First-principles data

r2SCAN meta-GGA run on Cr₄Mo₃V [Pmmm] finished: saturation magnetic polarisation Js = 0.11 T, electron spin polarisation at εF = -26 %
r2SCAN+U run on RhMnGeO₆ [P4₂nm] finished: saturation magnetic polarisation Js = 0.27 T
r2SCAN+U run on Pu₃NaRb₄O₁₂ [C2/m] finished: saturation magnetic polarisation Js = 0.11 T
r2SCAN+U+rVV10 run on Mn₃K₂Cl₈ [R3̄m] finished: saturation magnetic polarisation Js = 0.50 T
r2SCAN meta-GGA run on MnSc₆Sb₂ [P6̄2m] finished: saturation magnetic polarisation Js = 0.069 T, electron spin polarisation at εF = 11 %
r2SCAN meta-GGA run on CuNi₈B₂ [C2/m] finished: saturation magnetic polarisation Js = 0.085 T, electron spin polarisation at εF = -41 %
r2SCAN+rVV10 run on Ca4GaN [Cmcm] finished: saturation magnetic polarisation Js = 0.017 T, electron spin polarisation at εF = 44 %
r2SCAN meta-GGA run on PdRhO4 [Fdd2] finished: saturation magnetic polarisation Js = 0.19 T, electron spin polarisation at εF = -95 %
r2SCAN meta-GGA run on FeNiN [P4/mmm] finished: saturation magnetic polarisation Js = 1.15 T, electron spin polarisation at εF = -24 %
r2SCAN meta-GGA run on IrBiLi₂O₆ [R3] finished: saturation magnetic polarisation Js = 0.21 T
r2SCAN+U run on TiTa₃P₆O₂₄ [P1] finished: saturation magnetic polarisation Js = 0.024 T
r2SCAN+U run on FeZn₃Ca₄Si₈O₂₄ [P1] finished: saturation magnetic polarisation Js = 0.10 T